Calculated properties

1. B2 PrMg(110) deposited on cubic MgAl2O4(110): r2SCAN+rVV10 (remark: this method failed a lab check: work of separation) work of separation (WoS) 1.70 J/m^2
2. tetragonal ZnSnAs2(110) deposited on orthorhombic BaTiO3(010): r2SCAN+rVV10 work of separation (WoS) 1.04 J/m^2, closest atomic contact across the interface 2.04 angstrom, interface dipole (ID) 1.29 eV
3. orthorhombic PtSi(100) deposited on cubic PtP2(100): r2SCAN+rVV10 (remark: this method failed a lab check: work of separation) work of separation (WoS) 2.32 J/m^2
4. Fm-3m SrTe(100) on P212121 BaSiO3(001): r2SCAN+rVV10 work of separation (WoS) 0.48 J/m^2, closest atomic contact across the interface 2.48 angstrom, interface dipole (ID) 1.42 eV